DFT results

At the LDA level, a film with its surfaces parallel to the (110) planes of NbTi (thickness ≈ 10 Å, Ga substituted for the outermost Nb) shows a WF of 3.95 eV.
According to HSE06, a film with its surfaces parallel to the (110) planes of BiRu2Sc (thickness ≈ 9 Å, Cu substituted for the outermost Ru) has a WF of 4.04 eV.
According to MS-PBEl, the (1 0 0) surface plane of RhSnSr (#129) (film thickness 13.4 Å) has a WF of 2.99 eV.
At the r²SCAN level, the (1 1 0) surface plane of CaNRh (#123) (film thickness 5.0 Å) shows a WF of 3.47 eV.
According to r²SCAN, the (11-20) surface plane of AuInPd (#166) (film thickness 4.4 Å) has a WF of 4.47 eV.
According to HSE06, the (0 1 0) surface plane of Ca3Ga4Ni2 (#12) (film thickness 8.6 Å) has a WF of 3.38 eV.
At the r2SCAN+SOC level, the (1 0 1) surface plane of Ba3Mg2 (#123) (film thickness 8.4 Å) shows a WF of 2.62 eV.
According to HISS, the (0 1 0) surface plane of CuMnSe3Sr (#11) (film thickness 7.8 Å) (remark: doubtful: this k-mesh is coarse for a metal) has a WF of 4.77 eV.
According to HSE06, a film with its surfaces parallel to the (001) planes of MnSi2 (manganese disilicide) (thickness ≈ 15 Å, Ge substituted for the outermost Si) (remark: doubtful) has a WF of 4.57 eV.
At the PBEsol level, the (110) surface of Ni (Fm-3m) (4.9 Å film) shows a WF of 4.57 eV. As measured, it has a work function of 5.04 eV (fcc, single crystal, (110) face, photoemission).
At the optB86b-vdW level, Sn substituting for Sb (site 4 of 6) in a sheet of Sb2SSeTe (1 in 18) (remark: doubtful: the cells may differ in a second way, such as a distortion that only some of them made, so their differences needn't come from the stated change) shows a WF of 5.31 eV.
At the SOGGA level, a film with its surfaces parallel to the (110) planes of AlSiY (~7 Å thick, indexed on the ordered crystal's axes, outermost Al replaced by Cd) shows a WF of 3.87 eV.
According to HSE06, the (1 0 0) surface plane of AsCuGeZr (#129) (film thickness 3.7 Å) (remark: doubtful) has a WF of 4.77 eV.
At the rVV10 level, a 2D sheet of Pt4S3Se3Te2 (#8) (2-layer stack) (remark: doubtful) shows a WF of 5.50 eV.
At the MS-PBEl level, the (110) surface of TiTaWAl (P4mm) (9.2 Å film) shows a WF of 4.74 eV.
According to optPBE-vdW, the (11-20) surface plane of Pd2Te3 (#166) (film thickness 8.1 Å) has a WF of 4.79 eV.